DFT results

α-cristobalite SiO2(101) surface with 4.9 single silanol groups per nm², loss peak (mostly the antisymmetric C-H stretch of CH3 bonded to Si) in the infrared difference spectrum (after less before, reacting groups only, field normal to the surface, 20 cm-1 line width) of the step O-SiMe3* + AlCl3 → O-AlCl2* + SiMe3Cl (earlier: SiMe3(NMe2) binds at O-H and loses NMe2 as HNMe2), in-plane cell area of 1.6 nm²; r2SCAN+rVV10 (remark: not checked against measurements; the product may have lower forms); lost infrared intensity, normalised to one cell and quoted for a single line of matching height: 16 km/mol